| Compound | Symmetry | System | Functional | Remark | Result |
|---|---|---|---|---|---|
| BaCaMgTe3 | Cmcm | +1.5% biaxial strain in the (100) plane | PET-OMat-S (machine-learned potential) | - | energy relative to the unstrained structure 1.811 meV/atom; mean biaxial stress (tension positive) 0.530 GPa |
| Mg₂AgGaTe₄ | I-42m | ε_[001] = +4.5%, uniaxial | r²SCAN | - | energy relative to the unstrained structure 5.476 meV/atom; uniaxial tensile stress (negative in compression) 1.290 GPa |
| zinc-blende GaAs | F-43m | +1.5% uniaxial strain along [001] | SCAN | - | energy relative to the unstrained structure 1.702 meV/atom; uniaxial tensile stress (negative in compression) 1.352 GPa |
| MgAg₂Cu | I4/mmm | under biaxial strain of +2.4% in the (110) plane | HSE06 | doubtful | energy relative to the unstrained structure 8.644 meV/atom |
| 1T-SnSe₂ | P-3m1 | ε_[0001] = +2%, uniaxial | r2SCAN+rVV10 | - | energy relative to the unstrained structure 0.721 meV/atom; uniaxial tensile stress (negative in compression) 0.461 GPa |
| GaAlNAs | P222₁ | +2% (010) biaxial strain, out-of-plane dimension fixed | GGA-PBEsol | - | energy relative to the unstrained structure 9.182 meV/atom; mean biaxial stress (tension positive) 4.368 GPa |
| FrYSe₂ | R-3m | ε_[11-20] = -1.6%, uniaxial | GGA-PBEsol | - | energy relative to the unstrained structure 1.392 meV/atom; uniaxial tensile stress (negative in compression) -0.881 GPa |
| Cd₃Zn₄Se₇ | R3m | under biaxial strain of -1% in the (0001) plane | GGA-PBEsol | - | energy relative to the unstrained structure 1.592 meV/atom; mean biaxial stress (tension positive) -1.041 GPa |
| ZnO | P6₃mc | under biaxial strain of +1% in the (11-20) plane | PET-MAD-S 1.6 (machine-learned potential) | - | energy relative to the unstrained structure 1.460 meV/atom; mean biaxial stress (tension positive) 1.977 GPa |
| CaZrIr₂ | P4/mmm | under biaxial strain of -4.5% in the (001) plane | optB86b-vdW | - | energy relative to the unstrained structure 58.51 meV/atom; mean biaxial stress (tension positive) -10.90 GPa |
| RbK₂H₂F | I4/mmm | under biaxial strain of +1.5% in the (001) plane | MS1 | - | energy relative to the unstrained structure 1.067 meV/atom; mean biaxial stress (tension positive) 0.598 GPa |
| CdAlAsSe | R3m | under biaxial strain of -1% in the (0001) plane | r²SCAN | - | energy relative to the unstrained structure 2.106 meV/atom; mean biaxial stress (tension positive) -1.240 GPa |
| KHI₂ | I4/mcm | under biaxial strain of +3% in the (001) plane | PBEsol+D3(BJ) | - | energy relative to the unstrained structure 5.237 meV/atom; mean biaxial stress (tension positive) 0.967 GPa |
| Cu₂O | Pn-3m | ε_[110] = +3%, uniaxial | r²SCAN | - | energy relative to the unstrained structure 0.755 meV/atom; uniaxial tensile stress (negative in compression) 0.688 GPa |
| Ag₂Ga₂S₃Te | C2 | under biaxial strain of +3% in the (001) plane | GGA-PBEsol | - | energy relative to the unstrained structure 9.333 meV/atom; mean biaxial stress (tension positive) 2.180 GPa |
| Cs2AgTaSe4 | Fddd | +1% uniaxial strain along [010] | r²SCAN | - | energy relative to the unstrained structure 0.176 meV/atom; uniaxial tensile stress (negative in compression) 0.156 GPa |
| RbBeCl₃ | Cmc2₁ | +2.4% [001] uniaxial strain, lateral dimensions fixed | PET-OMat-S (machine-learned potential) | - | energy relative to the unstrained structure 1.500 meV/atom; uniaxial tensile stress (negative in compression) 0.654 GPa |
| Ruddlesden-Popper Sr₂TiO₄ | I4/mmm | under +1.2% shear between [110] and [001] | r2SCAN+D3(BJ)-ATM | - | energy relative to the unstrained structure 0.443 meV/atom; σ_shear 0.878 GPa |
| Ba5Ta4O15 | P-3m1 | -0.8% uniaxial strain along [1-100] | GGA-PBEsol | - | energy relative to the unstrained structure 0.583 meV/atom; uniaxial tensile stress (negative in compression) -1.660 GPa |
| CdZn₃Hg₂S₅Se | Cm | under biaxial strain of +2.4% in the (001) plane | PET-MAD-S 1.6+D3(BJ) (machine-learned potential) | - | energy relative to the unstrained structure 8.737 meV/atom; mean biaxial stress (tension positive) 2.545 GPa |
| β-PbO₂ | P4₂/mnm | under biaxial strain of +0.5% in the (110) plane | GGA-PBEsol | - | energy relative to the unstrained structure 0.789 meV/atom; mean biaxial stress (tension positive) 1.760 GPa |
| InAlSTe | Pm | under biaxial strain of +1% in the (001) plane | PET-OMAD-S+D3(BJ) (machine-learned potential) | - | energy relative to the unstrained structure 0.904 meV/atom; mean biaxial stress (tension positive) 0.598 GPa |
| Ba₃HfZrTiO₉ | P3m1 | under biaxial strain of +2% in the (0001) plane | GGA-PBEsol | - | energy relative to the unstrained structure 11.12 meV/atom; mean biaxial stress (tension positive) 6.313 GPa |
| LuNi₂B₂C | I4/mmm | ε_[001] = +1%, uniaxial | PET-MAD-S 1.6 (machine-learned potential) | - | energy relative to the unstrained structure 0.711 meV/atom; uniaxial tensile stress (negative in compression) 2.241 GPa |